HSE06 predicts that BaCd2SbP in P3m1 has a computed lowest direct bandgap of 0.30 eV, a bandgap calculated with spin–orbit coupling (SOC) of 0.09 eV and a computed smallest direct gap including spin–orbit coupling (SOC) of 0.09 eV. HSE06 predicts that Pu2K2O7 in C2/c, No. 15 has a computed lowest direct bandgap of 2.08 eV. HSE06 gives Bi2KRbS4 in C2, No. 5 a computed lowest direct bandgap of 2.40 eV, a bandgap calculated with spin–orbit coupling (SOC) of 1.86 eV and a computed smallest direct gap including spin–orbit coupling (SOC) of 1.86 eV. r2SCAN+rVV10 gives HfBaS3 in Pm-3m, No. 221 a computed lowest direct bandgap of 1.39 eV and a bandgap calculated with spin–orbit coupling (SOC) of 0.89 eV.